1. monoclinic LuSc$_3$HfN$_4$ (Cm, No. 8): OFR2 (remark: doubtful: it includes the strain energy of another functional's geometry) energy of mixing from Sc4HfN4 and Lu4HfN4 in the I4/m structure 10.36 meV/atom